Calculated properties

According to PBE+D4, Bi$_4$Se$_3$Te$_3$ [#10] (remark: doubtful: it includes the strain energy of another functional's geometry) has a formation energy of -0.3 eV/atom.
According to PBE+D3(BJ), a vanadium dopant on a W site (next to 3 S and 3 Se) in Nb$_2$W$_2$S$_5$Se$_3$ [#156] (25% V) has a density of states within about 0.4 eV of the Fermi level of 0.425 states/eV per atom, a spin polarisation near the Fermi level of -5.46 % and a largest spin moment on one atom of 0.740 μB.
According to GGA-PBE, a (11-20) slab of LiMgH$_3$ [#161] (5.0 Å film) has an electron affinity of 2.2 eV.
According to LDA, a neutral Ti-on-Hf antisite in HfTiC2 [R-3m] (28-atom cell) has a mean outward shift of the defect site's first shell of neighbours of -0.047 Å and a largest shift of a host atom of 0.048 Å.
According to GGA-PBEsol, a (110) slab of rock-salt zirconium(III) nitride [#225] (14.5 Å film) has a surface energy of 2.9 J/m2.
At the PBE+D3(BJ) level, Al$_2$B$_2$P$_3$N [#44] (remark: doubtful: the cell and its end members may not have kept one structure) shows an energy of mixing from AlBN2 and AlBP2 in the Imm2 structure of 14.54 meV/atom.
According to GGA-PBE, a 2D sheet of In$_2$AlGaSe$_4$ (remark: doubtful) has an ionization energy of 5.9 eV.
At the GGA-PBEsol level, the (001) surface of Na3HF2 [C2/m] (6.3 Å film) (remark: doubtful: it includes the strain energy of another functional's geometry) shows a surface energy of 0.4 J/m2.
At the HSE level, In$_\text{Mn}$ in a sheet of MnNiCl$_4$ (25% In) shows an electron affinity of 4.1 eV.
At the GGA-PBE level, a (110) slab of orthorhombic chromium(III) vanadate (4.6 Å film) shows an ionization energy of 6.7 eV.
According to GGA-PBEsol, MgH2WO5 [P-1] has a calculated band gap of 4.6 eV.
According to r²SCAN+rVV10, As$_\text{S}$ (site 1 of 4) in NbMoS$_4$ [#8] (1 in 24) has a substitution energy of 2.1 eV.
At the PET-MAD-S 1.6 (machine-learned potential) level, Ti$_4$C$_3$N [#166] shows a formation energy of -1.3 eV/atom.
At the LDA level, S$_\text{Se}^{0}$ in a sheet of HfSSe (36-atom cell, from the pure elements) (remark: doubtful: it includes the strain energy of another functional's geometry) shows a formation energy of -0.5 eV.
According to GGA-PBEsol, a (111) slab of L12 MnNi$_3$ (8.1 Å film) has a net magnetic moment of 1.3 μB/atom.
According to HSE06@PBE, a (11-20) slab of B$_2$NP [#160] (8.7 Å film) has an electron affinity of 4.1 eV.
At the GGA-PBEsol level, a (11-20) slab of PdCoO$_2$ delafossite (8.4 Å film) shows a mean distance to the nearest neighbour of 1.884 Å, a distance between the film's outermost nuclei of 7.008 Å and a shortest distance between two atoms of 1.824 Å.
According to GGA-PBE, Vac$_\text{Bi}^{0}$ in dreyerite (bismuth vanadium tetraoxide) (36-atom cell) (remark: doubtful: the moment doesn't fit the electron count, so bands are partly filled on this k-mesh) has a net spin moment of the cell of 2.356 μB and a largest spin moment on one atom of 0.264 μB.
At the LDA level, zinc tin trioxide [#12] shows a bulk modulus of 140 GPa.
According to PBE+D3(BJ), a 2D sheet of HfSn$_2$S$_5$Se [#8] (2 layers) (remark: doubtful) has an electron affinity of 5.5 eV.
At the optB88-vdW level, F$_\text{i}^{0}$ in NaLi$_3$S$_2$ [#227] (24-atom cell, from the pure elements) (remark: doubtful: it includes the strain energy of another functional's geometry) shows a formation energy of -2.4 eV.
According to GGA-PBEsol, CuInF$_4$ [#12] (remark: without LO-TO splitting) has a highest zone-center phonon frequency of 485 cm-1.
At the GGA-PBE level, a (11-20) slab of CoAg [#166] (8.1 Å film) shows a net magnetic moment of 0.9 μB/atom.
At the GGA-PBE level, a (100) slab of ZrAgZnC$_2$ [#119] (6.1 Å film) (remark: doubtful) shows a density of states within about 0.2 eV of the Fermi level of 0.109 states/eV per atom.